DFT results

- Sr3B2N4 (P2_12_12_1, No. 19): r2SCAN V/N 16.3 Å3/atom
- RbSr2IO6 (R-3): r2SCAN V/N 16.5 Å3/atom